Computed values

Q: What does r²SCAN give for YScPt2 in Amm2?
A: The mean atomic volume is 20 A^3/atom.